First-principles data

GGA-PBE run on Fe3Ge, (111)-cut slab, about 8 Å thick finished: theoretical band gap = 0.00 eV
rev-vdW-DF2 run on WSSe (Cm), 2D sheet, 3 layers finished: hole mass (harmonic mean over directions) = 0.938 m_e
PET-OMat-S+D3(BJ) (machine-learned potential) run on Al5GaAs4Sb2 (P1) finished: formation energy = -0.26 eV per atom
LDA run on diamond-cubic germanium (Fd-3m), tin on a lattice site (Sn_Ge), 1 in 32 finished: density of states within about 0.4 eV of the Fermi level = 0.029 states/eV per atom